Simulation summary

The indium–vacancy pair (V<sub>Nb</sub>–In<sub>Nb</sub>) in Nb (columbium) (in the lowest-lying minimum on its diffusion path) was studied in RPBE (remark: a rival form or path lies close; the same calculation in PBEsol missed its lab check), where its relaxation volume equals -4.1 Å3. Within HSE06, platinum in an interstitial position in sinoite (disilicon dinitride oxide) (in the lowest-lying minimum on its diffusion path) (remark: a rival form or path lies close; not checked against measurements) is found to have a defect relaxation volume for q = 0 of 5.0 Å3. Within HSE06, the yttrium–nitrogen complex (Y<sub>Hf</sub>–N<sub>O</sub>) in monoclinic hafnium(IV) oxide (lowest formation energy configuration for each q) (remark: not checked against measurements) is found to have a relaxation volume (charge state +3, electron reservoir at the VBM) of 13.3 Å3 and an Ω<sub>rel</sub> for q = +3 with E<sub>F</sub> at the conduction-band minimum of 13.4 Å3. The tin–sulfur complex (Sn<sub>Si</sub>–S<sub>O</sub>) in alpha-quartz silicon(IV) oxide (lowest formation energy configuration for each q) was studied in DD-r2SCAN (remark: not checked against measurements), where its relaxation volume (charge state +1, electron reservoir at the VBM) equals 23.5 Å3 and its Ω<sub>rel</sub> for q = +1 with E<sub>F</sub> at the conduction-band minimum equals 44.1 Å3.